Formula & Case & Functional & Remark & Result \\
\hline
methylated amorphous SiO$_{2}$ as a model for SiOCH, with 2.8 Si–CH$_{3}$ nm⁻² and 1.4 OH nm⁻² & reaction OH* + Si(OH)(OtBu)3 → C12H27O4Si* + H2O (Si(OH)(OtBu)3 = tris(tert-butoxy)(hydroxy)silane) at a full inhibitor layer of (dimethylamino)trimethylsilane (bound by SiMe3(NMe2) + H* → SiC3H9* + C2H7N; 0.7 per nm²), 1.45 nm² supercell, gas pressure 10 Pa & transition-state theory on ωB97M-V//r2SCAN+rVV10 & not checked against measurements; one patch of a glass that a learned potential made; the slab may have a lower form; with estimated vibrations & Arrhenius activation energy for reaction from the adsorbed state (250 °C) 1.79 eV; log10 of the rate constant from the adsorbed state in s⁻¹ at 250 °C -5.1; log10 of the reverse rate constant in s⁻¹ at 250 °C 8.1; log10 of the probability of reaction per gas-surface collision at 250 °C -15.9 \\
bare Mo(110) & reaction MoF6 → MoF5* + F* at a full inhibitor layer of aniline (bound by aniline → C6H6N* + ½ H2; 2.6 per nm²), 1.54 nm² cell, gas at 10 Pa & transition-state theory on optB88-vdW//r2SCAN+rVV10 & not checked against measurements; each molecule is taken to wait as the bound ion; the adsorbed precursor is ionized, so this holds only at about one per cell; the inhibitors move aside, over an unknown barrier; the product can fall back, so it assumes a further step that takes 1 s; with estimated vibrations & base-10 logarithm of the per-site net rate in s⁻¹ at 250 °C, assuming no competing reactions -4.5; base-10 logarithm of the per-site net rate in s⁻¹ at 400 °C, assuming no competing reactions -3.7; base-10 logarithm of the per-site net rate in s⁻¹ at 550 °C, assuming no competing reactions -3.6 \\
Si(110) surface with each topmost Si atom capped by one hydrogen atom & Ge2H6 adsorbed, 1.25 nm² supercell & transition-state theory on HSE06-D3(BJ)//r2SCAN+rVV10 & not checked against measurements & base-10 logarithm of the rate constant for desorption of the intact molecule in s⁻¹ at 150 °C 12.2; base-10 logarithm of the rate constant for desorption of the intact molecule in s⁻¹ at 250 °C 12.8 \\
bare Ru(0001) slab & reaction [C4H9S]* + Ru(acac)3 → acac* + [C4H9S]Ru(acac)2 (Ru(acac)3 = tris(acetylacetonato)ruthenium) at a full inhibitor layer of butanethiol (bound by BuSH → C4H9S* + ½ H2; 5.7 per nm²), less one molecule per cell,, 1.57 nm² supercell, gas pressure 10 Pa & transition-state theory on rev-vdW-DF2//r2SCAN+rVV10 & not checked against measurements; a structure isn't fully relaxed; a surface atom is drawn up, over an unknown barrier; from a constrained structure, not a true saddle; the final products' energy is unknown; with estimated vibrations & base-10 logarithm of the per-site net rate in s⁻¹ at 150 °C, assuming no competing reactions -76.8; base-10 logarithm of the per-site net rate in s⁻¹ at 250 °C, assuming no competing reactions -63.6; base-10 logarithm of the per-site net rate in s⁻¹ at 350 °C, assuming no competing reactions -54.5 \\